Crystal; Case; Theory; Remark; Harmonic vibrational frequency of the O-H stretch [cm⁻¹]; Interatomic distance of the O–H bond [Å]; H Bader charge [e]
a-InGaZnO₄ with interstitial H; charge state q = +1, hydroxyl with r(O–Ga) = 1.95 Å, r(O–In) = 2.31, 2.37 Å and r(H···O) = 1.86 Å to the next O; r2SCAN; "a learned potential made the glass; this method's wavenumbers just missed their lab check"; 3395; 0.983; 0.61